Computed values

Task: estimate the LAK on r²SCAN geometries result for an O vacancy (charge +1; the missing O was bonded to 2 In and 2 Ga; nearest metals Ga at 1.9 Å, In at 2.1 Å, Ga at 2.5 Å, In at 2.6 Å and Ga at 3.4 Å) in a-InGaZnO₄ at a low density of 5.53 g/cm³ (remark: not checked against measurements; a learned potential made the glass; this form is never the stable one in HSE06).
Answer: standard deviation of the full EPR spectrum due to In, Ga and H hyperfine splittings 107.3 mT, standard deviation σ of the entire In, Ga and H hyperfine pattern in ESR after removing the nucleus with the largest contribution 63.0 mT and participation ratio (PR) of the spin density as a fraction of a roughly 170-atom cell 0.049